Crystal & Symmetry & System & Method & Remark & Result & measured \\
\hline
Ge1 Sb1 Sc1 Te4 & R3m & - & rev-vdW-DF2 & - & lattice constant a 4.188 Å; lattice constant c 41.18 Å; density 5.971 g/cm³; mean distance to the nearest neighbour 2.933 Å; mean spacing of the layers 13.73 Å & - \\
millerite (NiS) & R3m & - & DFT-r2SCAN & - & lattice constant a 9.505 Å; lattice constant c 3.124 Å & a = 9.62, c = 3.149 Å (millerite, 298 K, X-ray powder diffraction) \\
Co1 F4 Fe1 & Cmmm & - & DFT-HSE06 & - & computed widest gap near the Fermi level 3.053 eV; computed gap between filled and empty levels 3.053 eV; largest spin moment on one atom 3.731 μB & - \\
zinc-blende CdTe & F-43m & - & DFT-HSE06 & - & computed widest gap near the Fermi level 1.514 eV; computed gap between filled and empty levels 1.514 eV & band gap 1.4 eV (298 K, direct) \\
Mo6 Ti1 (100) surface & C2/m & 8.9 Å thick & DFT-r2SCAN & - & surface energy 3.2 J/m² & - \\
delafossite PtCoO$_2$ & - & neutral Pt antisite on the Co site (PtCo), 28-atom supercell, referenced to the pure elements & DFT-PBE & - & defect formation energy 3.2 eV & - \\
Cd1 Pb1 Se1 Te1 (11$\bar{2}$0) surface & R3m & 4.3 Å thick & DFT-HSE06 & - & ionization potential 5.6 eV & - \\
C & Fd-3m & Si substituting for C, 1 in 32 & DFT-r2SCAN & doubtful & substitution energy 3.7 eV & - \\
C1 Hf1 N1 Nb1 (11$\bar{2}$0) surface & R3m & 4.7 Å thick & DFT (LDA) & - & surface energy 3.5 J/m² & - \\
hcp Pd & P63/mmc & (0001) surface, 9.3 Å film & PET-OMAD-S (machine-learned potential) & - & surface energy 1.5 J/m² & Pd (fcc, Fm-3m): mean surface energy 2.1 J/m² \\
As1 Ga1 In1 Sb1 (11$\bar{2}$0) surface & R3m & 6.6 Å thick & DFT-PBE & - & ionization potential 4.8 eV & - \\
Bi2 Sb2 Se3 Te3 & Cm & neutral Sb monovacancy (VSb) (site 2 of 2), 30-atom supercell, referenced to the pure elements & r2SCAN+rVV10 & doubtful: it includes the strain energy of another functional's geometry & defect formation energy 2.3 eV & - \\
Ni1 Pt3 Si4 & Pm & Sb on the Si site (SbSi) (next to 2 Ni, 4 Pt and 2 Si), doped with 25% antimony & DFT-PBEsol & - & lattice constant a 5.699 Å; lattice constant b 3.623 Å; lattice constant c 5.978 Å; mean distance from the doped site to its 8 nearest neighbours 2.751 Å; change in volume per atom 9.041 % & - \\
ZrO2 & P42/nmc & Ti substituting for Zr, 1 in 8 & DFT-PBE & doubtful: it includes the strain energy of another functional's geometry & substitution energy 1.2 eV & - \\
Ta2O5 & Pmmn & (010) surface, 19.7 Å film & PBE0@PBE & - & computed band gap 3.6 eV & bulk Ta2O5 (phase not stated): band gap 4.0 eV \\
Ba1 Cu1 O3 Sr1 (100) surface & Pmmn & 3.7 Å thick & SevenNet-l3i5 (machine-learned potential) & - & surface energy 0.6 J/m² & - \\